Calculated properties

We ran strained cells' levels (r2SCAN, without spin-orbit coupling) on ordered Cd0.8Zn0.2Te (space group I-4) (temperature: 900, bands: hse06, carriers: electrons, doping: 19) and found that its electrons' deformation potential is 5.6 eV.
We ran strained cells' levels (r2SCAN, without spin-orbit coupling) on Cd2CaSe3 (space group Imm2) and found that its electrons' deformation potential is 2.7 eV.
We ran strained cells' levels (r2SCAN, without spin-orbit coupling) on GaAlSnTe (space group Cc) and found that its electrons' deformation potential is 2.7 eV.
When Th2N2S (space group P-3m1) is calculated with strained cells' levels (r2SCAN, without spin-orbit coupling), the electrons' deformation potential is 1.7 eV.
We ran strained cells' levels (r2SCAN, without spin-orbit coupling) on Cu2ZnGeTeS3 (space group P1) (temperature: 600, bands: hse06, carriers: electrons, doping: 19) and found that its electrons' deformation potential is 5.6 eV.
We ran strained cells' levels (r2SCAN, without spin-orbit coupling) on ordered Mg0.8Cd0.2Se (space group P3m1) and found that its electrons' deformation potential is 3.1 eV.
We ran strained cells' levels (r2SCAN, without spin-orbit coupling) on BiAlCdTe (space group Pca21) (temperature: 300, bands: hse06, carriers: electrons, doping: 19) and found that its electrons' deformation potential is 6.3 eV.
When CuBiTe2 (space group Pnma) is calculated with strained cells' levels (r2SCAN, without spin-orbit coupling), the electrons' deformation potential is 1.5 eV.
We ran strained cells' levels (r2SCAN, without spin-orbit coupling) on GaCdSbTe (space group R3m) and found that its electrons' deformation potential is 6.4 eV.
When InZnAsSe (space group R3m) is calculated with strained cells' levels (r2SCAN, without spin-orbit coupling), the electrons' deformation potential is 5.5 eV.
We ran strained cells' levels (r2SCAN, without spin-orbit coupling) on Sn2CdMgP4 (space group I-4) and found that its electrons' deformation potential is 5.2 eV.
We ran strained cells' levels (r2SCAN, without spin-orbit coupling) on Sb2SeS2 (space group R-3m) and found that its electrons' deformation potential is 4.8 eV.
We ran strained cells' levels (r2SCAN, without spin-orbit coupling) on ZnCu2SiTeSe3 (space group Cm) and found that its electrons' deformation potential is 5.8 eV.
When kesterite ZnAg2GeS4 is calculated with strained cells' levels (r2SCAN, without spin-orbit coupling), the electrons' deformation potential is 5.5 eV.
We ran strained cells' levels (r2SCAN, without spin-orbit coupling) on Ni3Nb2Se8 (space group Pbam) (temperature: 300, bands: hse06, carriers: electrons, doping: 19) and found that its electrons' deformation potential is 1.8 eV.
We ran strained cells' levels (r2SCAN, without spin-orbit coupling) on ZnCu2SiTe2Se2 (space group C2) and found that its electrons' deformation potential is 5.5 eV.